## Y4Co3TiO14 (R-3m)
r2SCAN+U results
mass per unit volume: 5.51 g/cm3
formation energy ΔEcp relative to the most competing phases: 48 meV per atom